| Crystal | Space group | Method | Remark | CBM effective mass [m0] |
|---|---|---|---|---|
| AlBiCu$_2$OSe$_3$ | No. 1 | r2SCAN | - | 0.38 |
| AlGaHgSeTe$_3$ | No. 1 | r2SCAN | doubtful | 0.18 |
| GeO$_4$Zr | No. 20 | vdW-DF-cx | - | 0.55 |
| P2S3 | Pnma | LDA | - | 0.36 |
| ordered Cd$_{0.25}$Hg$_{0.25}$Zn$_{0.5}$Se | No. 111 | MS-B86bl | - | 0.06 |
| LiLuSTe | No. 156 | PBEsol | - | 0.67 |
| Cs$_2$O$_5$SSe | No. 1 | PBEsol | doubtful | 3.39 |
| AgIn2AsS2 | I-4m2 | rMGGAC | - | 0.14 |
| HfO$_8$SiSn$_2$ | No. 35 | r2SCAN-L | - | 0.34 |
| ordered In$_{0.2}$Ga$_{0.4}$Al$_{0.4}$P | No. 119 | PBEsol | - | 0.29 |
| GeMgN$_2$O$_8$ | No. 12 | WC | - | 0.48 |
| Bi$_2$Ca$_2$Cd | No. 36 | HSE12s | - | 0.04 |
| CaMgPSbSr | No. 36 | OFR2 | - | 0.33 |
| ordered ScAl$_{0.25}$In$_{0.75}$O$_3$ | No. 2 | PBEsol | - | 0.47 |
| Mg2FeH6 | Fm-3m | LDA | - | 0.83 |
| AlAsIn$_2$P$_2$ | No. 8 | vdW-DF3-opt1 | - | 0.06 |
| PbSn$_5$Te$_6$ | No. 12 | HSE06 | doubtful | 0.12 |
| O$_3$S$_3$Sc$_4$ | No. 5 | LDA | - | 0.62 |
| AlCuInLiSe$_4$ | No. 82 | PBEsol+D3 | - | 0.15 |
| Cs$_2$O$_4$PTl | No. 44 | AM05 | doubtful | 0.90 |
| SnGe3S8 | C2/m | HSE06+D3(BJ) | doubtful | 0.39 |
| H$_3$LiOS | No. 12 | PBEsol+D3 | - | 0.45 |
| BaBiSe3 | C2/m | LDA | - | 0.16 |
| ordered Ba$_{0.5}$Sr$_{0.5}$Te | No. 160 | PBEsol | - | 0.46 |
| ClO$_2$Rb | No. 15 | PBEsol | - | 2.36 |
| Al4C2SSe | I-4 | HSE06 | - | 0.31 |
| Cd$_3$LiO$_4$Rb | No. 8 | mTASK | - | 0.33 |
| AgCo$_2$CuO$_4$ | No. 187 | r2SCAN | - | 0.71 |
| Mg$_2$S$_5$TeZn$_4$ | No. 143 | HSE06 | - | 0.20 |
| Cl$_2$INa | No. 15 | r2SCAN | - | 0.94 |
| Cl$_4$CsIn$_2$Tl | No. 10 | r2SCAN+rVV10 | - | 0.44 |
| CaHfLi$_2$Se$_5$Sr | No. 8 | rev-vdW-DF2 | - | 0.40 |